Simulation summary

We ran r²SCAN on WMoO5 (No. 12) (ordered, space group C2/m, 71% unlike pairs) and found that its density of states within about 0.4 eV of the Fermi energy is 0.311 states/eV per atom.